Calculated properties

compound & symmetry & case & method & remark & result \\
\hline
Ru(hfac)2(CO)2 adsorbed on Ru(0001) precovered with 23.9 B per nm² & - & 1.59 nm² cell, hfac: hexafluoroacetylacetonate & RPBE//rev-vdW-DF2 & the same calculation in rev-vdW-DF2 missed its lab check on clean surfaces; the search may have missed a lower arrangement of the layer & adsorption energy (negative if bound) 0.59 eV \\
alpha-Al$_{2}$O$_{3}$ & - & defect pair of a Cl atom occupying an O lattice site and a Zn atom occupying an Al lattice site, charge +1, spin 1/2, about C1 symmetry, nucleus: Cl with 3 Al at 2.14 to 2.25 Å and 1 Zn at 2.41 Å, part of the defect, 2.7 Å from the atom with the most spin & PBEsol on HSE06 geometries & - & net spin on the atom (in its Voronoi cell) 0.009 electrons \\
gaseous Fe(C2Me2)(CO)4⁺ & - & doublet, cation of: (2-butyne)tetracarbonyliron & ωB97X-D3(BJ) & - & lowest Hirshfeld spin population on one carbonyl ligand 0.01; highest Hirshfeld spin population on one carbonyl ligand 0.03 \\
reaction Rh(EtCp)(cod)* → Rh(EtCp)* + cod* on Rh(111) precovered with 10.2 H per nm² & - & 1.57 nm² cell, cod: 1,5-cyclooctadiene & harmonic transition-state theory on RPBE//rev-vdW-DF2 & any barrier to entering the layer is left out; DFT didn't follow the whole path; may be too fast, as any rise to the separated fragments isn't counted & log10 of the reaction probability per collision from the gas (300 °C, if the layer doesn't block it) -24.6 \\
HfN & #225 & Fe diffusing by the vacancy mechanism, at a Hf lattice site with a paired Hf vacancy, rich limits bounded by the pure elements or by spontaneously forming vacancies, no competing compounds included & optB86b-vdW on r2SCAN geometries & the same calculation in r2SCAN missed its lab check; diffusion in real samples may be far faster & activation energy of diffusion with equilibrium vacancies (Hf-rich) 4.73 eV; activation energy of diffusion with equilibrium vacancies (N-rich) 3.07 eV \\
ZnO & - & Ru atom occupying a Zn lattice site & r2SCAN with HSE06 band edges & less sure for a partly filled d or f shell; an unsure finite-size correction; the host's gap may be too narrow & transition level above valence band (+3/+2) 0.49 eV; transition level below conduction band (+3/+2) 2.05 eV \\
amorphous silicon oxycarbide with 9% C and no H (modelled as Si42C10O64) & - & reaction Si-C + H2S → Si-SH + H-C of one molecule with one Si-C bond, at one 2.05 Å bond picked for a low transition state, with the attacked Si bonded to 2 O and 2 C, and the leaving C to 4 Si at angles of 100°, 101° and 113° to the bond, before the molecule comes & r2SCAN+rVV10 & the glass is a bond-switching model & Bader charge of the attacked Si 2.95 e; Bader charge of the leaving C -2.66 e \\
GaN & - & Ag atom occupying a Ga lattice site, charge +1, spin 3/2, about C3v symmetry, nucleus: Ga with 4 N at 1.94 to 1.95 Å, 3.23 Å from the atom with the most spin, mean of 3 alike & HSE06 & - & quadrupole coupling eQVzz/h of ⁶⁹Ga 10.6 MHz; field-gradient asymmetry η 0.07; net spin on the atom (in its Voronoi cell) -0.001 electrons; net s spin on the atom (in its PAW sphere) -0.004 electrons; net p spin on the atom (in its PAW sphere) -0.004 electrons; net d spin on the atom (in its PAW sphere) 0.006 electrons \\
Re & #194 & Cr diffusing by the vacancy mechanism, substitutional on the Re site, paired with V_Re & RPBE on r2SCAN geometries & the same calculation in r2SCAN missed its lab check on differences between solutes & activation energy of diffusion with equilibrium vacancies 4.44 eV; activation energy of diffusion at a fixed vacancy concentration 1.31 eV \\
Ir/1T-HfSe$_{2}$ monolayer (single adatom) & - & - & transition-state theory on r2SCAN+rVV10 & this method missed its lab check on barriers; may depend on the cell and k-mesh; the prefactor is assumed, and may be tenfold off & rate per path of hopping in the easiest direction (25 °C) 620000 s⁻¹; rate per path of hopping in the easiest direction (100 °C) 2e+07 s⁻¹; rate per path of hopping in the easiest direction (250 °C) 1.1e+09 s⁻¹; rate per path of hopping in the easiest direction (400 °C) 1.1e+10 s⁻¹ \\
am-InGaZnO$_{4}$ & - & O atom (bonded to 2 In, 1 Ga and 1 Zn; 3.37 Å from the defect) at interstitial H (charge +1; as a hydroxyl; nearest metals Ga at 2.3 Å, In at 2.5 Å, Zn at 2.5 Å, In at 2.8 Å and In at 3.4 Å) & r2SCAN & not checked against measurements; a learned potential made the glass; includes a lasting rearrangement of the glass; without the cell's charged background, about 0.2 eV higher per unit of positive charge; with the core hole its sign may differ & initial-state O 1s binding-energy shift (relative to its element's mean in the defect-free film) 0.14 eV; initial-state O 1s binding-energy shift (relative to the same atom without the defect) -0.03 eV \\
amorphous In-Ga-Zn oxide (In:Ga:Zn = 2:1:3) & - & O atom (neighbours Zn at 1.91 Å (which has 4 O), Zn at 1.91 Å (4 O), Zn at 1.96 Å (4 O), Zn at 2.30 Å (5 O); 2.58 Å from the defect) at an O vacancy (charge +2; the missing O was bonded to 1 In and 2 Zn; nearest metals Zn at 2.2 Å, Zn at 2.3 Å, In at 2.4 Å, Zn at 3.1 Å and In at 3.1 Å) & r2SCAN with a full core hole & such values missed their lab check; a learned potential made the glass & shift of the onset of the O K-edge absorption (relative to the same atom without the defect) -0.27 eV; shift of the centroid of the O K-edge absorption (relative to the same atom without the defect) 0.03 eV \\
fluorite CaF$_{2}$ & - & defect pair of an Y atom occupying a Ca lattice site and a Ca-site vacancy, global-minimum configuration found for each charge state & HSEsol & the supercell may bias an open shell's anisotropy; not checked against measurements & slope of the formation energy with tensile biaxial strain in the (001) plane (charge 0, minimum over orientations) -101 meV/%; slope of the formation energy with tensile biaxial strain in the (001) plane (charge 0, maximum over orientations) -18 meV/%; slope of the formation energy with tensile strain under uniaxial stress along [110] (charge 0, minimum over orientations) -28 meV/%; slope of the formation energy with tensile strain under uniaxial stress along [110] (charge 0, maximum over orientations) -3 meV/% \\
single adatom of W at a step of type A (square microfacet) on Cu(111) & - & - & transition-state theory on RPBE with r2SCAN+rVV10's prefactor & the same calculation in r2SCAN+rVV10 missed its lab check on barriers; the adatom is metastable, as it's lower once it enters or rearranges the surface & rate per path of descending the step by a hop (25 °C) 0.98 s⁻¹; rate per path of descending the step by a hop (100 °C) 280 s⁻¹; rate per path of descending the step by a hop (250 °C) 180000 s⁻¹; rate per path of descending the step by a hop (400 °C) 6.4e+06 s⁻¹ \\
hexagonal La$_{2}$O$_{3}$ & - & defect pair of a Hf atom occupying a La lattice site and a N atom occupying an O lattice site, S = 1/2 center of charge +1 and roughly C1 symmetry, on the O site coordinated by 6 La at 2.73 Å on average & DD-PBE0 on HSE06 geometries & this charge is never the stable one & net spin on all the Hf atoms -0.01 electrons; net spin on all the La atoms 0.05 electrons; net spin on all the N atoms 0.85 electrons; net spin on all the O atoms 0.11 electrons \\
amorphous In-Ga-Zn-O (In:Ga:Zn = 3:2:1) & - & O atom (neighbours Ga at 1.91 Å (which has 5 O), In at 2.12 Å (6 O), In at 2.22 Å (6 O), In at 2.45 Å (6 O)), pristine structure from quench run 7, 1 eV line broadening, absolute energy scale set by the measured peak of ZnO & LAK with a full core hole on r2SCAN geometries & not checked against measurements; a learned potential made the glass & peak cross-section of the O K-edge absorption (1st of 3 peaks) 0.82 Mb; peak cross-section of the O K-edge absorption (2nd of 3 peaks) 0.69 Mb; peak cross-section of the O K-edge absorption (3rd of 3 peaks) 0.70 Mb \\
Ge atom occupying an Cu site in amorphous Cu$_{50}$Zr$_{50}$ & - & averaged over sites & PBEsol on r2SCAN geometries & not checked against measurements; a learned potential made the glass & substitution energy (against bulk Ge and bulk Cu) -1.31 eV \\
amorphous In-Ga-Zn-O (In:Ga:Zn = 5:1:3) & - & H atom (of a hydroxyl; nearest O at 0.985 and 2.30 Å; its O has In at 2.19 Å (which has 6 O), In at 2.32 Å (5 O), In at 2.41 Å (6 O); H at 1.59 Å) at two interstitial H from a split H2 (charge 0; as one H on metal and a hydroxyl; the metals nearest to either H are Zn at 1.7 Å, Zn at 2.0 Å, In at 2.5 Å, In at 2.6 Å and In at 2.6 Å) & LAK on r2SCAN geometries & such values missed their lab check, which had only other elements; a learned potential made the glass & quadrupole coupling C_Q of ²H 0.236 MHz; field-gradient asymmetry η 0.04 \\
amorphous In-Ga-Zn-O (In:Ga:Zn = 1:1:4) & - & O atom (bonded to 1 Ga and 2 Zn; 2.84 Å from the defect) at an O vacancy holding one H (charge -1; as H on metal; the missing O was bonded to 1 In, 1 Ga and 2 Zn; nearest metals Ga at 1.9 Å, Zn at 2.1 Å, In at 2.4 Å, Zn at 2.6 Å and In at 3.3 Å) & HSE06 on r2SCAN geometries & such values missed their lab check; a learned potential made the glass; it may ionize in a larger cell; metals trap two of the electrons, and in HSE06 such forms are almost never as stable as charge +1 & quadrupole coupling C_Q of ¹⁷O 5.93 MHz \\
amorphous In-Zn oxide (In:Zn = 1:1) & - & In atom (bonded to 5 O; 3.98 Å from the defect) at interstitial H (charge -1; as H on metal; nearest metals Zn at 1.7 Å, Zn at 1.8 Å, Zn at 2.8 Å, Zn at 3.1 Å and In at 3.5 Å) & LAK on r2SCAN geometries & such values missed their lab check, which had only other elements; a learned potential made the glass; usually not the lowest form at this charge & quadrupole coupling C_Q of ¹¹⁵In 303 MHz \\
initially bare rutile SnO2(110), after replacing 3.1 O per nm² by 2 Br each & - & removal of one surface atom as SnBr4(g), 1.29 nm² cell & rev-vdW-DF2//r2SCAN+rVV10 & not checked against measurements; an upper bound; sensitive to the slab's thickness & removal energy (at the easiest site found, with any ligands taken from the surface) 3.32 eV \\
B diffusion along the coincidence interface of Cu(111) with N-terminated TiN(111) & - & matched at 4:3 surface cells, rotated by 30°, TiN strained by -2.4% and -2.4% & PBEsol & the same calculation in r2SCAN missed its lab check; an idealized interface & energy of the substitutional B above the most stable state of B there 0.17 eV; energy of the interstitial B above the most stable state of B there 0.00 eV \\
magnesium interstitial in amorphous Si$_{4}$O$_{5}$N$_{2}$ & - & charge state 0, ground-state site in each structural model, averaged over models & r2SCAN & a learned potential made the glass & Bader charge of Mg 1.75 e; net spin moment 0.0 μB \\
AlN & - & defect pair of a Ca atom occupying an Al lattice site and a Li atom occupying an Al lattice site, global-minimum configuration found for each charge state & DD-r2SCAN & the pair may not be bound; its two charges lie on unlike sites or axes; not checked against measurements & transition level above valence band (-2/-3) 3.23 eV; pressure coefficient of the transition level's height above the valence band (-2/-3) 6 meV/GPa; pressure coefficient of the transition level's depth below the conduction band (-2/-3) 38 meV/GPa \\
reaction Ti(CH3)2Cp2* → Ti(CH3)2(Cp)* + (Cp)* on Si-terminated C54-TiSi2(111) precovered with 5.5 I per nm² & - & periodic surface cell of 1.82 square nanometres & harmonic transition-state theory on optB88-vdW//rev-vdW-DF2 & the same calculation in rev-vdW-DF2 missed its lab check on clean surfaces' barriers; the surface itself rearranges; DFT didn't follow the whole path; may be too fast, as any rise to the separated fragments isn't counted & log10 of the forward rate constant in s⁻¹ (200 °C) -2.3; log10 of the forward rate constant in s⁻¹ (300 °C) 0.3; log10 of the forward rate constant in s⁻¹ (400 °C) 2.1 \\
HfO$_{2}$/SiO$_{2}$ on s-Si$_{0.5}$Ge$_{0.5}$(001) (pseudomorphic to Si) & - & Ge atom (bonded to 3 Si at 2.37 to 2.40 Å and 1 Ge at 2.40 Å; 6.1 Å from the defect's centre; 7.4 Å into the Si0.5Ge0.5 from the Si0.5Ge0.5/SiO2 interface at the channel's upper face) at interstitial H (charge -1; 7.2 Å into the Si0.5Ge0.5 from the Si0.5Ge0.5/SiO2 interface at the channel's upper face) in a stack & r2SCAN ΔSCF on HSE06 geometries & atoms' shifts narrowly missed their lab check; one small model of the interface; the alloy is an ordered stand-in & core-level Ge 2p binding-energy shift (relative to the same atom without the defect) -0.18 eV \\
HfSiO4 & I41/amd & La on Hf's site next to a vacancy of O, charge 0, spin 1/2, about Cs symmetry, nucleus: Si with 3 O at 1.61 to 1.62 Å, with the most spin & HSE06 & this charge is never the stable one & net spin on the atom (in its Voronoi cell) 0.553 electrons; net s spin on the atom (in its PAW sphere) 0.061 electrons; net p spin on the atom (in its PAW sphere) 0.119 electrons; net d spin on the atom (in its PAW sphere) 0.028 electrons \\
monoclinic Ga$_{2}$O$_{3}$ & - & Cd atom occupying a Ga lattice site, gallium site having 6 oxygen neighbours, mean distance 2.00 Å, excess of spin-up over spin-down worth 1 μB at charge 0 and 0 μB at charge -1 & HSE06 & such barriers missed their lab check, and real ones can be far lower & classical capture barrier from the configuration-coordinate curves (electron capture at charge 0) 1.73 eV; Marcus capture barrier (electron capture at charge 0) 2.24 eV \\
MFM capacitor of tetragonal (P4mm) PbTiO$_{3}$ (001) with its Ru-terminated RuAl(001) top and bottom electrodes shorted & - & 16 cation planes thick, ending in TiO2 below and PbO above, CsCl-type RuAl strained to fit the film, abrupt single-domain model, at the top electrode & LDA on r2SCAN+rVV10 geometries & the same calculation in r2SCAN+rVV10 missed its lab check; the electrode is strained by up to 8.0%; carriers spilled into the film in r2SCAN+rVV10, so barriers and fields reflect a pinned band edge, not the interface; includes any change in the interface's bonding & change in the electron barrier on polarization switching (pointing away from the electrode minus toward it) -0.09 eV \\
CH$_{3}$CH(CH$_{3}$)OH(ads) → CH$_{3}$CH(CH$_{3}$)O(ads) + H(ads) on Mo(110) at a PhEt precoverage of 1.7 nm⁻² & - & 1.75 nm² cell, PhEt: ethylbenzene & r2SCAN+rVV10//rev-vdW-DF2 & the same calculation in rev-vdW-DF2 missed its lab check on clean surfaces' barriers; the search may have missed a lower arrangement of the layer & activation barrier from the adsorbed reactant 0.25 eV \\
initially bare CoSi2(111), ending in a Si-Co-Si trilayer, after adsorbing 3.6 S per nm² & - & removal of one surface atom as Co(g), 1.10 nm² cell & r2SCAN+rVV10 & not checked against measurements; a rebuilt layer, which a real surface needn't reach; an upper bound & removal energy (at the easiest site found, with any ligands taken from the surface) 5.89 eV \\
Zn$_{4}$SeS$_{3}$ & #215 & C atom occupying a Se lattice site, ordered alloy & HSE06 & a charge may not be stable; the host's gap may be too narrow & transition level above valence band (+4/+3) 0.05 eV; transition level below conduction band (+4/+3) 2.98 eV \\